Simulation summary

According to r2SCAN, ordered Hf0.5Zr0.5O2 in I-4m2, tetragonal has an average surface energy of the equilibrium crystal shape of 1.11 J m-2, a surface area fraction of the dominant form on the equilibrium crystal shape of 82 %, a particle flatness (Wulff model) of 1, an elongation of the Wulff shape of 1.24, a sphericity of the equilibrium crystal shape of 0.88 and a formation energy at a particle size of 5 nm of -3.597 eV per atom.
According to r2SCAN, a (11-20) slab of Co4FeMn3Sb2 in R-3m, rhombohedral has a surface energy σ of 1.73 J m-2.
According to r²SCAN+U, molybdenum(VI) oxide in R-3, rhombohedral has a bulk modulus K of 35 GPa.
At the r2SCAN level, Ge2TeSe in R3m shows a volume of 25.8 Å3/atom.
At the SCAN level, GaPbF7 in Imma, orthorhombic shows a density of 4.81 g/cm3.
According to r2SCAN, Mg3Be2Mo2N6 in P-3m1 has a calculated bandgap energy of 0.93 eV.
At the r2SCAN level, Ba5Ru2O9I2 in P63/mmc shows a maximum local moment m_max of 1.42 μ_B, a magnetisation μ0M of 0.00 T and a lowest energy among non-FM spin configurations, referenced to FM of -22 meV per magnetic atom.
According to r2SCAN, the (01-11) surface of Li3AcAs2 in P-3m1 has a surface energy σ of 0.59 J m-2.